Calculated properties

* WTi<sub>3</sub>O<sub>8</sub> (C2/m), +2.25% biaxial strain in the (010) plane: CHGNet 0.3.0 (machine-learned potential) elastic strain energy 5.753 meV atom⁻¹, mean biaxial stress (tension positive) 3.989 GPa